Crystal & System & Theory & Remark & Transition level below conduction band (+1/-1) [eV] \\
\hline
one N atom replacing one O atom in a-InGaZnO4 at a reduced density of 4.75 g/cm³ & on the oxygen site formerly bound to gallium at 1.88 Å, zinc at 2.01 Å and indium at 2.26 and 2.45 Å & HSE06 (relaxed in HSE06) & a learned potential made the glass; not checked against measurements, and a related check on crystals missed; the RPA puts such levels lower in energy; one site in one model & 0.80 \\